Simulation summary

BEEF-vdW predicts that a neutral W-on-Mn antisite (site 4 of 4) in W3MoMn8 (P3m1) (36-atom cell, from the pure elements) (remark: doubtful: it includes the strain energy of another functional's geometry) has a defect formation energy of 1.4 eV.